1. KGeF3, (100) film, about 14 Å thick (on the ordered crystal's own axes), with Na for the outermost K: HISS calculated band gap 4.82 eV
2. Nb3Mo2Ru [Cmmm]: PET-OMat-S (machine-learned potential) (remark: without LO-TO splitting) top optical phonon 262 cm-1
3. BaAu2Al3 [C2/m]: PET-OMat-S (machine-learned potential) (remark: without LO-TO splitting) top optical phonon 316 cm-1
4. AgCu2 [Cm], neutral antisite Cu on the Ag sublattice (Cu_Ag) (site 1 of 3), 36-atom cell: DFT-r2SCAN mean outward shift of the defect site's first shell of neighbours -0.056 Å, largest shift of a host atom 0.168 Å
5. KIrSe2 [R-3m]: DFT-r2SCAN volume 22.9 Å³/atom
6. Zr5ZnSb3 [P63/mcm], neutral Zr-on-Zn antisite, 36-atom cell: DFT-PBEsol density of states within about 0.4 eV of the Fermi level 0.611 states/eV per atom
7. InGa6AsSb6 [P1], neutral As interstitial (As_i), 42-atom cell, from the pure elements: DFT (LDA) (remark: doubtful: it includes the strain energy of another functional's geometry) defect formation energy 1.70 eV
8. hexagonal U2N3: PBEsol+SOC density of states within about 0.2 eV of the Fermi level 1.346 states/eV per atom, largest spin moment on one atom 1.222 μB, largest orbital moment on one atom, in size 1.223 μB
9. MgPt5Pd2(100) surface [I4/mmm], 9.7 Å film: DFT-PBEsol work function 5.24 eV
10. YRhAl4Ge2 [R-3m]: DFT (LDA) density of states within about 0.4 eV of the Fermi level 0.276 states/eV per atom
11. KAgSe(100) surface [P4/nmm], 8.9 Å film: DFT-r2SCAN electron affinity 2.55 eV
12. ordered Hg0.4Zn0.6S0.8Se0.2 [I-4m2]: DFT-HSE06 lattice constant a 3.997 Å, lattice constant c 28.60 Å, density 5.846 g/cm³, mean distance to the nearest neighbour 2.416 Å, shortest distance between two atoms 2.370 Å
13. Co5NiS8 [F-43m], Au incorporated on the Ni sublattice (Au_Ni), 1 in 4: BEEF-vdW density of states within about 0.4 eV of the Fermi level 0.678 states/eV per atom
14. Fe3RhPd2(100) surface [Cmmm], 3.8 Å film: MACE-MPA-0 (machine-learned potential) surface energy 1.67 J/m2
15. β-Mn-type Mo3Al2C, Cd incorporated on the Al sublattice (Cd_Al), 1 in 8: DFT-HSE06 substitution energy 1.07 eV
16. Nb2CrIr9 [P4/mmm], neutral Nb vacancy defect (Vac_Nb), 48-atom cell: DFT-r2SCAN density of states within about 0.4 eV of the Fermi level 0.669 states/eV per atom, spin polarisation near the Fermi level 21.45 %, net spin moment of the cell 4.76 μB, largest spin moment on one atom 2.424 μB